First-principles data

PBEsol gives the (10-10) surface of Al6 Co1 Ga2 [P-62m] (d_slab = 5.9 Å) a density of states within about 0.2 eV of the Fermi energy of 0.550 states/eV per atom.

PBEsol gives the (11-20) surface of La2 P1 Te1 [R3m] (d_slab = 4.2 Å) a density of states within about 0.2 eV of the Fermi energy of 0.748 states/eV per atom.

r²SCAN predicts that the (110) surface of Cu1 Ni3 [P4/mmm] (d_slab = 8.7 Å) has a density of states within about 0.2 eV of the Fermi energy of 1.102 states/eV per atom, a spin polarization near EF of -75.41 % and a largest on-site spin moment of 0.868 Bohr magnetons.

HSE06 predicts that the (001) surface of Ge6 Ta1 Ti2 [C222] (d_slab = 6.7 Å) has a density of states within about 0.2 eV of the Fermi energy of 0.627 states/eV per atom.

r²SCAN+rVV10 gives the (100) surface of Co4 Cu1 Ni8 [C2/m] (d_slab = 11.6 Å) a density of states within about 0.2 eV of the Fermi energy of 0.962 states/eV per atom, a spin polarization near EF of -69.38 % and a largest on-site spin moment of 2.142 Bohr magnetons.

v2-sregTM gives TiNb3C2P2 [P3m1] a density of states within about 0.2 eV of the Fermi energy of 0.275 states/eV per atom.

HSE06 gives the (100) surface of Sc4Ru3Fe [I4/mmm] (6.7 Å film) a density of states within about 0.2 eV of the Fermi energy of 0.431 states/eV per atom, a spin polarization near EF of -15.00 % and a largest on-site spin moment of 3.406 Bohr magnetons.

PBEsol gives the (10-10) surface of Ag2 Ga2 Mg1 Sr1 [P-3m1] (d_slab = 11.6 Å) a density of states within about 0.2 eV of the Fermi energy of 0.534 states/eV per atom.

HSE06 gives the (100) surface of Ge2 Y3 [P4/mbm] (d_slab = 3.8 Å) a density of states within about 0.2 eV of the Fermi energy of 1.095 states/eV per atom.

LDA predicts that a (100)-oriented film of Au1 Pd1 Sb2 Sn6 (~12 Å thick, indexed on the ordered crystal's axes) has a density of states within about 0.2 eV of the Fermi energy of 0.410 states/eV per atom.

WC gives a (0001)-oriented film of Co1 Cu4 (~10 Å slab cut parallel to the {111} planes of the cubic parent structure) a density of states within about 0.2 eV of the Fermi energy of 0.560 states/eV per atom, a spin polarization near EF of -38.58 % and a largest on-site spin moment of 1.613 Bohr magnetons.

PBEsol predicts that the (100) surface of Si6 Ta1 V1 W1 [Fmm2] (d_slab = 9.1 Å) has a density of states within about 0.2 eV of the Fermi energy of 0.631 states/eV per atom.

optB88-vdW predicts that a (110) film of Zr3Ag5 (about 7 Å thick, with Zn for the outermost Ag) has a density of states within about 0.2 eV of the Fermi energy of 0.826 states/eV per atom.

HSE06 gives a (100)-oriented film of Ba1 Ga3 Pt1 (approximately 11 Å thick, with Al on the outermost Ga sites) a density of states within about 0.2 eV of the Fermi energy of 0.514 states/eV per atom.

HSEsol predicts that the (100) surface of Co1 Ge2 Zr3 [Pnma] (d_slab = 16.0 Å) has a density of states within about 0.2 eV of the Fermi energy of 0.507 states/eV per atom.

r²SCAN predicts that the (100) surface of LaOsGe3 [I4mm] (17.7 Å film) has a density of states within about 0.2 eV of the Fermi energy of 0.394 states/eV per atom.

MS-PBEl gives a (110)-oriented film of Ge1 Ru2 Ti1 (thickness t ≈ 8 Å) a density of states within about 0.2 eV of the Fermi energy of 0.484 states/eV per atom.

PBEsol+SOC gives the (100) surface of Fe1 La1 Ru1 Si2 [I-4m2] (d_slab = 4.1 Å) a density of states within about 0.2 eV of the Fermi energy of 0.722 states/eV per atom, a largest on-site spin moment of 1.499 Bohr magnetons and a highest atom-resolved orbital moment mL in absolute value of 0.051 Bohr magnetons.

vdW-DF3-opt2 predicts that the (10-10) surface of Cu1 Hf1 Zn1 [P-62m] (d_slab = 17.5 Å) has a density of states within about 0.2 eV of the Fermi energy of 0.777 states/eV per atom.

WC gives Ag1 Y5 [P4/mmm] a density of states within about 0.2 eV of the Fermi energy of 1.542 states/eV per atom.

GAM predicts that the (110) surface of As1 Sc4 Se4 [I4/m] (d_slab = 12.0 Å) has a density of states within about 0.2 eV of the Fermi energy of 0.362 states/eV per atom.

PBEsol predicts that the (10-10) surface of Ca3 Ge2 In3 Rh1 [P-62m] (d_slab = 12.7 Å) has a density of states within about 0.2 eV of the Fermi energy of 0.658 states/eV per atom.

r²SCAN+D3(BJ)-ATM predicts that the (110) surface of RuPt [P4/nmm] (3.8 Å film) has a density of states within about 0.2 eV of the Fermi energy of 1.392 states/eV per atom.

PBEsol gives the (110) surface of Hf2TaAu [P4/mmm] (11.8 Å film) a density of states within about 0.2 eV of the Fermi energy of 1.074 states/eV per atom.

HSE06 gives the (0001) surface of Ta1 Zn3 [P63/mmc] (d_slab = 11.1 Å) a density of states within about 0.2 eV of the Fermi energy of 0.322 states/eV per atom.

HSE06 gives the (110) surface of Ag1 Zn1 Zr4 [P4/mmm] (d_slab = 6.9 Å) a density of states within about 0.2 eV of the Fermi energy of 0.845 states/eV per atom.

PBEsol predicts that Ni1 Pt5 [Cmmm] has a density of states within about 0.2 eV of the Fermi energy of 1.642 states/eV per atom, a spin polarization near EF of -28.94 % and a largest on-site spin moment of 0.713 Bohr magnetons.

r²SCAN predicts that the (100) surface of C3 Si2 W1 [I-4m2] (d_slab = 6.2 Å) has a density of states within about 0.2 eV of the Fermi energy of 0.335 states/eV per atom.

r²SCAN gives the (11-20) surface of Ba1 S3 Sc2 [P-3m1] (d_slab = 5.7 Å) a density of states within about 0.2 eV of the Fermi energy of 0.442 states/eV per atom.

HSE06 predicts that the (11-20) surface of Co2 Si3 V1 [R3m] (d_slab = 3.7 Å) has a density of states within about 0.2 eV of the Fermi energy of 0.340 states/eV per atom.

PBEsol predicts that the (110) surface of Au5 La1 Y4 [P4/mmm] (d_slab = 10.0 Å) (remark: doubtful) has a density of states within about 0.2 eV of the Fermi energy of 0.897 states/eV per atom.

mBEEF predicts that the (100) surface of Ca1 Mn1 Sb2 [P4/nmm] (d_slab = 4.3 Å) (remark: not the ground state) has a density of states within about 0.2 eV of the Fermi energy of 0.405 states/eV per atom and a largest on-site spin moment of 3.820 Bohr magnetons.